compound; symmetry; case; method; defect formation energy [eV]
CsScHgF6; P312, No. 149; point defect Ne_i[0], pure-element reservoirs, 27-atom supercell; PBEsol; 0.1
In3NPSb; Cm, No. 8; point defect P_N[0] (site 2 of 2), pure-element reservoirs, 36-atom supercell; r2SCAN; -1.3